Computed values

According to r²SCAN+rVV10, the reaction O-H* + SiMe3(NEt2) → O-SiMe2(NEt2)* + CH4 (first ligand exchange) on α-cristobalite SiO2(101) with 4.9 single silanols per nm² (1.63 nm² cell) has a zero-point correction to the activation barrier (from the adsorbed state) of -0.03 eV, a zero-point correction to the transition-state energy (relative to the separated reactants) of -0.01 eV, a zero-point correction to the adsorption energy before reaction of 0.02 eV and a zero-point correction to the reaction energy (from the separated reactants to the separated products) of -0.02 eV.
At the r²SCAN+rVV10 level, the reaction O-H* + Si2Cl6 → O-Si(SiCl3)Cl2* + HCl (first ligand exchange; SiCl3 = trichlorosilyl) on hydroxylated α-Al2O3(0001), with 15.3 bridging OH per nm² (1.37 nm² cell) (remark: a more strongly bound state lies off this path) shows a zero-point correction to the activation barrier (from the adsorbed state) of -0.03 eV.
According to r²SCAN+rVV10, the reaction SiH2Cl* → SiH2* + Cl* (decomposition of an adsorbed fragment; the group's Cl moves to a surface Si atom that is three or more bonds from its site, and its Si atom bonds to a surface Si atom that is two bonds from its site) at the two atoms of one dimer (Si-SiH2Cl and Si-Cl) on Si(001)-2×1 surface with a single subsurface Ge atom beneath the reactive site, otherwise clean (cell cross-section 2.36 nm² parallel to the surface) has a zero-point correction to the activation barrier of -0.02 eV.
According to r²SCAN+rVV10, the reaction Ge2H6(g) → GeH3* + GeH3* (dissociative adsorption; GeH3 goes to the Si atom and GeH3 to the P atom) at the two atoms of one dimer (bare Si and bare P) on otherwise hydrogen-terminated Si(001) 2x1 surface (cell cross-section 2.36 nm² parallel to the surface) has a zero-point correction to the activation barrier (from the adsorbed state) of -0.07 eV, a zero-point correction to the transition-state energy (relative to the separated reactants) of -0.04 eV, a zero-point correction to the adsorption energy before reaction of 0.02 eV and a zero-point correction to the reaction energy (from the separated reactants to the product) of 0.03 eV.
According to r²SCAN+rVV10, the etch step CH2F2(g) → CH2 (on 1 N) + 2 F (each on 1 Al) (CH2F2 breaking its C-F bond) on pristine AlN(101̄0) (computational cell spanning 0.93 nm² in the surface plane) has a zero-point correction to the activation barrier (from the adsorbed state) of -0.06 eV, a zero-point correction to the transition-state energy (relative to the separated reactants) of -0.02 eV, a zero-point correction to the adsorption energy before reaction of 0.03 eV and a zero-point correction to the reaction energy (from the separated reactants to the product) of -0.01 eV.
At the r²SCAN+rVV10 level, the reaction AsH* → As* + H* (decomposition of an adsorbed fragment; the group's H moves to a surface Si atom that is three or more bonds from its site) bridging neighbouring atoms of two dimers in one row (Si and Si) on otherwise bare Si(001)-(2×1) (cell cross-section 2.36 nm² parallel to the surface) (remark: the reference surface relaxed to a lower form) shows a zero-point correction to the activation barrier of -0.11 eV.
According to r²SCAN+rVV10, the reaction Hf(NMe2)4 → Hf(NMe2)3* + NMe2* (dissociative adsorption) on uncovered W(110) surface (cell cross-section 1.13 nm² parallel to the surface) has a zero-point correction to the activation barrier (from the adsorbed state) of -0.01 eV, a zero-point correction to the transition-state energy (relative to the separated reactants) of -0.03 eV, a zero-point correction to the adsorption energy before reaction of -0.02 eV and a zero-point correction to the reaction energy (from the separated reactants to the product) of -0.01 eV.
At the r²SCAN+rVV10 level, the reaction SiMe3(NMe2) → SiMe3* + NMe2* (dissociative adsorption) on bare TiN(100) (1.16 nm² cell) (remark: its electronic state is in doubt) shows a zero-point correction to the activation barrier (from the adsorbed state) of -0.05 eV and a zero-point correction to the adsorption energy before reaction of -0.01 eV.
At the r²SCAN+rVV10 level, the reaction GeH3* → GeH2* + H* (decomposition of an adsorbed fragment; the group's H moves to a surface Si atom that is three or more bonds from its site, and its Ge atom bonds to a surface Si atom that is two bonds from its site) at the two atoms of one dimer (Si-GeH3 and Si-H) on Si(001)-2×1 surface with a single subsurface C atom beneath the reactive site, otherwise clean (cell cross-section 2.36 nm² parallel to the surface) (remark: other bonds change too) shows a zero-point correction to the activation barrier of -0.08 eV and a zero-point correction to the reaction energy of 0.03 eV.
According to r²SCAN+rVV10, the reaction Bi (adatom) + As (top layer) → Bi (top layer) + As (adatom) (an adatom's exchange into the top layer) on InAs(110) surface without adsorbates (cell cross-section 1.57 nm² parallel to the surface) has a zero-point correction to the activation barrier of -0.01 eV and a zero-point correction to the reaction energy of -0.01 eV.
According to r²SCAN+rVV10, the reaction PH3(g) + H* → PH2* + H2(g) (exchange with a surface group; the two bonds swap partners) at a surface Ge atom on H-covered Ge(110) (1.36 nm² cell) has a zero-point correction to the activation barrier (from the adsorbed state) of -0.08 eV, a zero-point correction to the transition-state energy (relative to the separated reactants) of -0.05 eV, a zero-point correction to the adsorption energy before reaction of 0.03 eV and a zero-point correction to the reaction energy (from the separated reactants to the separated products) of -0.09 eV.
At the r²SCAN+rVV10 level, the reaction N-SiH(NMe2)2* + H → N-SiH(NMe2)(NMeCH2)* + H2 (hydrogen abstraction by a radical; following N-H* + SiH(NMe2)3 → N-SiH(NMe2)2* + HNMe2; the grafted Si is bonded to one NH of the surface) on β-Si3N4(0001) with 6.0 NH2 and 6.0 NH per nm² (1.50 nm² cell) shows a zero-point correction to the activation barrier (from the adsorbed state) of -0.06 eV, a zero-point correction to the transition-state energy (relative to the separated reactants) of -0.05 eV, a zero-point correction to the adsorption energy before reaction of 0.01 eV and a zero-point correction to the reaction energy (from the separated reactants to the separated products) of -0.10 eV.
At the r²SCAN+rVV10 level, the ligand transfer O* + COF2 → O-COF* + F*, which hands F to a top Hf atom (originally bonded to 5 O) on bare amorphous HfO2 (1.19 nm² cell) (remark: one patch of a glass that a learned potential made) shows a zero-point correction to the activation barrier (from the adsorbed state) of -0.01 eV, a zero-point correction to the transition-state energy (relative to the separated reactants) of 0.06 eV, a zero-point correction to the adsorption energy before reaction of 0.07 eV and a zero-point correction to the reaction energy (from the separated reactants to the product) of 0.06 eV.
At the r²SCAN+rVV10 level, the reaction As (second layer) + Si (top layer) → As (top layer) + Si (second layer) (direct exchange between the top two layers; the two bonded atoms swap places directly, with no adatom or vacancy to help) on clean Si(001)-2×1, strained by −1.5% in its plane (2.29 nm² cell) shows a zero-point correction to the activation barrier of -0.03 eV and a zero-point correction to the reaction energy of 0.02 eV.
According to r²SCAN+rVV10, the reaction NH3(g) + CH3* → NH2* + CH4(g) (exchange with a surface group; the molecule's H atom bonds to the surface group's C atom, and the rest of the molecule stays on the surface) at a surface Ga atom on Al₀.₂₅Ga₀.₇₅N(0001) surface with spectator H adatoms away from the reaction site (H coverage of 3/4 monolayer, adjacent Ga-H group, surface supercell of 1.04 nm²) (remark: one random arrangement of the alloy) has a zero-point correction to the activation barrier (from the adsorbed state) of -0.17 eV, a zero-point correction to the transition-state energy (relative to the separated reactants) of -0.02 eV, a zero-point correction to the adsorption energy before reaction of 0.15 eV and a zero-point correction to the reaction energy (from the separated reactants to the separated products) of 0.05 eV.
At the r²SCAN+rVV10 level, the reaction H2O(g) → OH* + H* (dissociative adsorption; OH goes to the In atom and H to the P atom) at the two atoms of one dimer (bare In and bare P) on mixed-dimer (2×4) reconstruction of clean InP(001) (cell cross-section 2.77 nm² parallel to the surface) shows a zero-point correction to the activation barrier (from the adsorbed state) of -0.17 eV, a zero-point correction to the transition-state energy (relative to the separated reactants) of -0.08 eV, a zero-point correction to the adsorption energy before reaction of 0.08 eV and a zero-point correction to the reaction energy (from the separated reactants to the product) of -0.03 eV.
At the r²SCAN+rVV10 level, the etch step *Sr + *OH + HF(g) → *Sr-F + H2O(g) (HF turning OH into H2O, with its F going to Sr; once the site has reacted with 1 HF) on SrO termination of the clean tetragonal SrTiO₃(001) surface (simulation cell with a 1.21 nm² cross-section parallel to the surface) (remark: the saddle covers only a later part of the step) shows a zero-point correction to the activation barrier (from the start of the path) of 0.00 eV and a zero-point correction to the transition-state energy (relative to the separated reactants) of 0.08 eV.
At the r²SCAN+rVV10 level, the ligand transfer O* + SF4 → O-SF3* + F*, which hands F to a top Cu atom (originally bonded to 1 O) on bare Cu2O(111) (1.24 nm² cell) shows a zero-point correction to the activation barrier (from the adsorbed state) of -0.03 eV, a zero-point correction to the transition-state energy (relative to the separated reactants) of -0.03 eV and a zero-point correction to the adsorption energy before reaction of 0 eV.
At the r²SCAN+rVV10 level, the ligand transfer F* + SiCl(CH3)3 → Cl* + SiF(CH3)3, which hands Cl to a top La atom (originally bonded to 9 F) on (0001) LaF₃ (simulation cell with a 1.33 nm² cross-section parallel to the surface) shows a zero-point correction to the activation barrier (from the adsorbed state) of 0.02 eV, a zero-point correction to the transition-state energy (relative to the separated reactants) of 0.06 eV, a zero-point correction to the adsorption energy before reaction of 0.04 eV and a zero-point correction to the reaction energy (from the separated reactants to the separated products) of 0.01 eV.
At the r²SCAN+rVV10 level, the etch step CCl4(g) → CCl3 (on 3 Cu) + Cl (on 3 Cu), where the CCl3 is held only through its Cl, with no bond from its C to the surface (CCl4 breaking its C-Cl bond) on Cu (111) surface, no adsorbates (simulation cell with a 0.88 nm² cross-section parallel to the surface) shows a zero-point correction to the activation barrier (from the adsorbed state) of -0.02 eV, a zero-point correction to the transition-state energy (relative to the separated reactants) of -0.03 eV and a zero-point correction to the adsorption energy before reaction of 0 eV.
At the r²SCAN+rVV10 level, the ligand transfer F* + BCl3 → Cl* + BFCl2, which hands Cl to a top Al atom (originally bonded to 6 F; already with 2 Cl in place of as many F) on α-AlF₃(011̄2) at its sixfold-coordinated site (simulation cell with a 1.92 nm² cross-section parallel to the surface) shows a zero-point correction to the activation barrier (from the adsorbed state) of -0.01 eV, a zero-point correction to the transition-state energy (relative to the separated reactants) of 0.01 eV and a zero-point correction to the adsorption energy before reaction of 0.02 eV.
At the r²SCAN+rVV10 level, the reaction H* + H* → H2(g) (recombinative desorption) at the two atoms of one dimer (Si-H and Si-H) on otherwise clean Si₀.₂₅Ge₀.₇₅(001) 2×1 surface (cell cross-section 2.51 nm² parallel to the surface) (remark: one random arrangement of the alloy) shows a zero-point correction to the activation barrier of -0.11 eV and a zero-point correction to the reaction energy (to the separated products) of -0.16 eV.
At the r²SCAN+rVV10 level, the reaction In(CH3)3(g) + NH2* → NH(In(CH3)2)* + CH4(g) (exchange with a surface group; the two bonds swap partners) at a surface In atom on InN(0001) surface with spectator H adatoms away from the reaction site (H coverage of 3/4 monolayer, adjacent In-H group, surface supercell of 1.30 nm²) (remark: the surface rearranged as it relaxed) shows a zero-point correction to the activation barrier (from the adsorbed state) of -0.11 eV, a zero-point correction to the transition-state energy (relative to the separated reactants) of -0.08 eV, a zero-point correction to the adsorption energy before reaction of 0.04 eV and a zero-point correction to the reaction energy (from the separated reactants to the separated products) of 0.00 eV.
According to r²SCAN+rVV10, the etch step CF4(g) → CF3 (on 1 O) + F (on 2 Zn) (CF4 breaking its C-F bond) on bare wurtzite ZnO(10-10) (1.34 nm² cell) has a zero-point correction to the activation barrier (from the adsorbed state) of -0.05 eV, a zero-point correction to the transition-state energy (relative to the separated reactants) of -0.03 eV, a zero-point correction to the adsorption energy before reaction of 0.01 eV and a zero-point correction to the reaction energy (from the separated reactants to the product) of 0.00 eV.